DFT results

formula; theory; remark; result
the reaction Ti(CH2)* → Ti* + CH2* on Si-terminated C54-TiSi2(111); optB88-vdW//rev-vdW-DF2; this method puts whole depositions too far uphill; ΔrE for separately adsorbed species 0.25 eV
reaction AlF3(g) + e⁻ → AlF2⁺(g) + F⁻(g) + e⁻; r²SCAN-D4//ωB97X-D3(BJ); not checked against measurements; thermodynamic threshold energy at 0 K 12.00 eV